Simulation summary

We ran rev-vdW-DF2 on BHN(C(CH3)(NCH3))(CH3)/Cu(111) (remark: this method missed its lab check) and found that its formation energy relative to BH3(g), NH3(g), CH4(g) and H2(g) is 2.55 eV. When adsorbed CH3NC on Al/Ir-terminated IrAl(110) is calculated with rev-vdW-DF2 (remark: this method missed its lab check), the ΔE_f (vs. CH4(g), NH3(g), H2(g)) is 2.14 eV. When oxygen vacancy near the a-SiO2/a-InGaZnO4 interface (0.1 Å from interface 2 in a-SiO2, coordinated by 2 In and 1 Si, E_F at the a-InGaZnO4 VBM, chemical potential referenced to O2 molecules) is calculated with HSE (remark: one site in one model; not checked against measurements), the formation energy, charge state +1 is 3.36 eV and the formation energy, charge state 0 is 4.68 eV. When CHCC adsorbed on Al/Co-terminated CoAl(110) is calculated with optB88-vdW//rev-vdW-DF2 (remark: the same calculation in rev-vdW-DF2 missed its lab check), the ΔE_form (ref. CH4(g) and H2(g)) is 4.43 eV. When SiH2SiH2 adsorbed on Co/Si-terminated CoSi(100) precovered with 12.8 Si per nm² (1.17 nm² cell) is calculated with optB88-vdW//rev-vdW-DF2 (remark: the same calculation in rev-vdW-DF2 missed its lab check on clean surfaces; the surface itself rearranges), the ΔE_form (ref. SiH4(g) and H2(g)) is -0.83 eV and the ΔΔE_ads vs. clean surface (positive = weaker binding) is 1.00 eV. We ran HISS on oxygen interstitial (O_i) in a-In-Ga-Zn-O with In:Ga:Zn = 1:1:2 (mean across sites, E_F at CBM, reservoir ½O2) (remark: a learned potential made the glass; not checked against measurements, and a related check on crystals missed) and found that its formation energy of the defect in the 0 charge state is 0.87 eV and its formation energy of the defect in the -2 charge state is -1.95 eV. We ran HSE on the F dopant at the O site of amorphous Ga-Zn-O with cation ratio Ga:Zn = 1:2 (E_F = E_C, relative to ½F2 and ½O2, O site with Zn neighbors at 1.90, 1.92, 1.95 and 2.04 Å in the pristine host) (remark: a learned potential made the glass; not checked against measurements; one site in one model) and found that its formation energy of the defect in the +1 charge state is -0.61 eV. When Pt(CH2)(CH3)(cod) adsorbed on Si-terminated PtSi(011) (axes b < a < c) (cod: 1,5-cyclooctadiene) is calculated with rev-vdW-DF2 (remark: this method missed its lab check), the formation energy E_f with respect to solid platinum and gaseous CH4 and H2 is 7.75 eV.